[PBEsol] LaAu4 in I4/mmm: density of states within about 0.2 eV of the Fermi energy = 0.364 states/eV per atom, G_VRH = 20.34 GPa, E_VRH = 57.63 GPa, C11 = 159.3 GPa, C12 = 112.7 GPa, C13 = 86.59 GPa
[PET-OMat-S (machine-learned potential)] elpasolite YLiCs2Cl6: formation energy from the elements = -2.32 eV per atom
[HISS] Sn2InNi3 in Cmmm, orthorhombic: theoretical energy gap = 0.00 eV
[MACE-MPA-0 (machine-learned potential)] TiRuO3 in R-3 (remark: doubtful: it relaxed to a cell whose proportions differ from the given one's by over 8%): bulk modulus K = 192 GPa
[HISS] YSBr in Pmmn, orthorhombic: theoretical direct band gap = 4.355 eV
[PBEsol] Hg5SSeTe3 in R3m, rhombohedral, +2% axial strain along [0001] at fixed cross-section: min. optical phonon freq. at Γ (imag. as negative) = 15.83 cm-1
[HLE16] AuSbO4 in I-4 (remark: doubtful): m_h* (harmonic average over directions) = 3.161 m₀
[BEEF-vdW] ZnCd3S3Te in P3m1, trigonal, biaxial ε_∥ = +3%, (0001) plane: average volume per atom = 28.5 Å^3/atom
[PET-OMat-S (machine-learned potential)] MgCaRb2As2 in P-4m2, tetragonal: G_VRH = 13.95 GPa, E_VRH = 34.47 GPa, C11 = 50.30 GPa, C12 = 9.24 GPa, C13 = 11.68 GPa, C33 = 32.64 GPa
[optB86b-vdW] hcp Au in P63/mmc: min. optical phonon freq. at Γ (imag. as negative) = 41.93 cm-1
[PBEsol] CsCdBiCl6 in P312: bulk modulus K = 14 GPa
[PBEsol] PbGeAs2 in I-42d, tetragonal, in the CdGeAs2 lattice (remark: without LO-TO splitting): highest phonon wavenumber at q = 0 (without LO–TO splitting) = 296 cm-1
[PET-MAD-S 1.6 (machine-learned potential)] Al2Ga2N3As in P3m1, trigonal: average volume per atom = 13.2 Å^3/atom
[optB88-vdW] PtZrSe2Te2 in P3m1, trigonal: density of states within about 0.2 eV of the Fermi energy = 0.230 states/eV per atom
[r2SCAN+D3(BJ)-ATM] InPdTi in Cmcm, orthorhombic, in the HfPdIn lattice: density of states within about 0.2 eV of the Fermi energy = 0.550 states/eV per atom, spin polarisation near the Fermi level = -12.66 %, highest spin magnetic moment among all atomic sites = 0.659 μB
[PBEsol] TaPO5 in P4/nmm: low-frequency dielectric constant = 12.7
[GAM] NaIrSe2 in P-3m1: average volume per atom = 21.7 Å^3/atom
[PET-MAD-S 1.6 (machine-learned potential)] AlNaS2 in I-4m2, tetragonal: formation energy from the elements = -1.38 eV per atom
[PET-OMat-S+D3(BJ) (machine-learned potential)] ZnMg3Si2O8 in P-3m1, trigonal: bulk modulus K = 126 GPa
[LDA] AlZnMg in P-62m, hexagonal: average volume per atom = 16.9 Å^3/atom
[PBEsol+DMFT] Al3Cr in I4/mmm, tetragonal (remark: not the ground state): largest paramagnetic-state d-shell local moment at long times = 1.620 μB, largest instantaneous d-shell magnetic moment = 2.458 μB
[B3LYP] BaTiAs2O8 in P-3: theoretical energy gap = 4.88 eV
[SCAN] B4CO4 in I-4, tetragonal: average volume per atom = 6.6 Å^3/atom
[LDA] InSbO4 in I41/amd, tetragonal: average volume per atom = 12.9 Å^3/atom